First-principles data

r2SCAN on HSE06 geometries run on baddeleyite-type HfO2, oxygen vacancy (VO), charge -1, spin 1/2, on the O site with 4 Hf at a mean 2.20 Å, about C1 symmetry, nucleus: Hf with 6 O at 2.08 to 2.26 Å, with the most spin (remark: hardly checked against measurements for such a metal; the orbital term is left out, and may be large; the isotropic part lacks core polarization) finished: isotropic hyperfine coupling constant of ¹⁷⁷Hf = -13.0 MHz, dipolar ¹⁷⁷Hf hyperfine coupling constant T (A∥ = a_iso + 2T) = 5.77 MHz